DFT-LDA predicts that Fe substituting for Pt in 1T-PtS2 (space group P-3m1) (16.7% Fe) (remark: doubtful: the moment doesn't fit the electron count, so bands are partly filled on this k-mesh) has a net spin moment of the cell of 1.525 μB and a largest spin moment on one atom of 1.244 μB.
BEEF-vdW gives a gold-for-tungsten substitution (Au(W)) in WAlO4 (space group #12) (1 in 6) a net spin moment of the cell of 1 μB and a largest spin moment on one atom of 0.501 μB.
r²SCAN gives a neutral vacant oxygen site (Va(O)) in TlCrC2O6 (space group #148) (30-atom cell) a net spin moment of the cell of 9 μB and a largest spin moment on one atom of 2.639 μB.
GGA-PBEsol gives a neutral vacant antimony site (Va(Sb)) in double perovskite Ba2LuSbO6 (40-atom cell) (remark: doubtful) a net spin moment of the cell of 0.185 μB and a largest spin moment on one atom of 0.030 μB.
r²SCAN+D3(BJ) predicts that a neutral Sn vacancy (site 1 of 4) in a sheet of MgSn4ZnO6 (36-atom cell) has a net spin moment of the cell of 2 μB and a largest spin moment on one atom of 0.108 μB.
GGA-PBEsol gives a neutral vacant copper site (Va(Cu)) in a sheet of CuAlTe2 (copper aluminum telluride) (36-atom cell) (remark: doubtful) a net spin moment of the cell of 0.984 μB.
GGA-PBEsol gives a sodium-for-lithium substitution (Na(Li)) in Li2Cu2TeO6 (space group #12) (1 in 8) a net spin moment of the cell of 0.000 μB and a largest spin moment on one atom of 0.554 μB.
MGGAC predicts that an iron-for-silicon substitution (Fe(Si)) in thortveitite-type indium disilicate (1 in 8) has a net spin moment of the cell of 3.955 μB and a largest spin moment on one atom of 3.269 μB.
r²SCAN+D4 predicts that a neutral Cu vacancy in CuSeO4 (space group C2/c) (36-atom cell) has a net spin moment of the cell of 3 μB and a largest spin moment on one atom of 0.682 μB.
optPBE-vdW gives a neutral vacant indium site (Va(In)) (site 4 of 5) in In5GaAs3Sb3 (space group #156) (36-atom cell) (remark: doubtful) a net spin moment of the cell of 0.358 μB and a largest spin moment on one atom of 0.043 μB.
HSE06+D3(BJ) gives Cd substituting for Bi (next to 3 Bi) in Bi3Te2S (space group P-3m1) (1 in 18) (remark: doubtful) a net spin moment of the cell of 0.000 μB and a largest spin moment on one atom of 0.000 μB.
GGA-PBEsol gives a cadmium-for-vanadium substitution (Cd(V)) in CaV2O6 (calcium metavanadate) (space group #12) (1 in 6) a net spin moment of the cell of 3 μB and a largest spin moment on one atom of 1.012 μB.
DFT-LDA gives a gold-for-nickel substitution (Au(Ni)) (6-fold site) in Ni2Mo3O8 (space group #186) (1 in 4) (remark: doubtful: the moment doesn't fit the electron count, so bands are partly filled on this k-mesh) a net spin moment of the cell of 5.873 μB and a largest spin moment on one atom of 1.457 μB.
r²SCAN gives a neutral vacant phosphorus site (Va(P)) in Al3P2Sb (space group #44) (54-atom cell) (remark: doubtful) a net spin moment of the cell of 0.250 μB and a largest spin moment on one atom of 0.036 μB.
r²SCAN predicts that an iron-for-osmium substitution (Fe(Os)) in OsClBr3 (space group #9) (1 in 6) has a net spin moment of the cell of 16 μB and a largest spin moment on one atom of 3.840 μB.
optPBE-vdW gives a chlorine-for-sulfur substitution (Cl(S)) (site 7 of 7) in Mg3Pb5S7Se (space group #8) (1 in 21) (remark: doubtful) a net spin moment of the cell of 0.246 μB and a largest spin moment on one atom of 0.008 μB.
BEEF-vdW predicts that a nickel-for-lithium substitution (Ni(Li)) in FrLiWO4 (space group #82) (1 in 4) has a net spin moment of the cell of 1.001 μB and a largest spin moment on one atom of 0.942 μB.
GGA-PBEsol gives Cu substituting for Mn in Na2MnGeO4 (space group Pc) (1 in 4) a net spin moment of the cell of 14 μB and a largest spin moment on one atom of 3.904 μB.
N12 predicts that Bi substituting for S (site 3 of 3) in Y3MnAlS7 (space group P63) (1 in 14) (remark: not the ground state; doubtful: the moment doesn't fit the electron count, so bands are partly filled on this k-mesh) has a net spin moment of the cell of 8.504 μB and a largest spin moment on one atom of 3.767 μB.
r²SCAN+D4 predicts that a neutral vacant chlorine site (Va(Cl)) in Cs2SrCdCl6 (space group #225) (30-atom cell) has a net spin moment of the cell of 1 μB and a largest spin moment on one atom of 0.258 μB.
r²SCAN gives a neutral vacant lithium site (Va(Li)) in LiGaMn2O6 (space group #146) (40-atom cell) a net spin moment of the cell of 23 μB and a largest spin moment on one atom of 2.670 μB.
BLYP predicts that a neutral vacant tantalum site (Va(Ta)) in Ta2O5 (tantala) (space group #63) (42-atom cell) (remark: doubtful: the moment doesn't fit the electron count, so bands are partly filled on this k-mesh) has a net spin moment of the cell of 1.996 μB and a largest spin moment on one atom of 0.520 μB.
SCAN predicts that a neutral platinum antisite on the silver site (Pt(Ag)) in Pt2AgS3 (space group #164) (36-atom cell) has a net spin moment of the cell of 0.906 μB and a largest spin moment on one atom of 0.319 μB.
r²SCAN+rVV10 predicts that Pb substituting for In (site 2 of 5) in In5GaSe6 (space group P3m1) (1 in 20) (remark: doubtful: the moment doesn't fit the electron count, so bands are partly filled on this k-mesh) has a net spin moment of the cell of 0.556 μB and a largest spin moment on one atom of 0.084 μB.
r²SCAN predicts that a rhodium-for-germanium substitution (Rh(Ge)) in MgGeP2 (magnesium germanium phosphide) (space group #122) (1 in 8) has a net spin moment of the cell of 0.997 μB and a largest spin moment on one atom of 0.325 μB.
GGA-PBEsol predicts that a bismuth-for-manganese substitution (Bi(Mn)) in TlCuMnSe2 (space group #119) (1 in 5) (remark: not the ground state) has a net spin moment of the cell of 19 μB and a largest spin moment on one atom of 4.001 μB.
BEEF-vdW gives a neutral titanium antisite on the chromium site (Ti(Cr)) in Cr2TiO4 (space group #15) (28-atom cell) a net spin moment of the cell of 2 μB and a largest spin moment on one atom of 3.415 μB.
r²SCAN predicts that a neutral indium antisite on the antimony site (In(Sb)) (site 2 of 3) in In5AlAs3Sb3 (space group #156) (36-atom cell) (remark: doubtful) has a net spin moment of the cell of 0.445 μB and a largest spin moment on one atom of 0.070 μB.
BEEF-vdW gives a neutral ruthenium antisite on the calcium site (Ru(Ca)) in Ca6RuO8 (space group #139) (30-atom cell) a net spin moment of the cell of 4 μB and a largest spin moment on one atom of 1.331 μB.
optPBE-vdW predicts that a neutral vacant barium site (Va(Ba)) (14-fold site) in Ba2ZrTiN4 (space group #99) (32-atom cell) (remark: doubtful) has a net spin moment of the cell of 0.218 μB and a largest spin moment on one atom of 0.030 μB.
HISS gives a neutral oxygen interstitial defect (O(i)) in Mg6CrS8 (space group #225) (30-atom cell) a net spin moment of the cell of 4.001 μB and a largest spin moment on one atom of 3.026 μB.
HSE gives a lanthanum-for-strontium substitution (La(Sr)) in Na2SrO2 (space group #164) (1 in 6) (remark: doubtful) a net spin moment of the cell of 0.500 μB and a largest spin moment on one atom of 0.013 μB.